At the transition-state theory on rev-vdW-DF2//r2SCAN+rVV10 level, the reaction O-H* + Ru(EtCp)2 → O-Ru(EtCp)* + EtCpH (Ru(EtCp)2 = bis(ethylcyclopentadienyl)ruthenium) at a full inhibitor layer of butanoic acid (bound by nPrCOOH + OH* → C4H7O2* + H2O; 0.7 per nm²) on methylated a-SiO2 (SiOCH model) with 2.8 Si-CH3 and 1.4 OH per nm² (1.45 nm² slab cell, gas phase at 10 Pa) (remark: not checked against measurements; one patch of a glass that a learned potential made; the slab may have a lower form; with estimated vibrations) shows a log10 of the site-normalized net reaction rate in s⁻¹ at 150 °C, with competing channels neglected of -25.2, a log10 of the site-normalized net reaction rate in s⁻¹ at 250 °C, with competing channels neglected of -19.6 and a log10 of the site-normalized net reaction rate in s⁻¹ at 350 °C, with competing channels neglected of -15.9.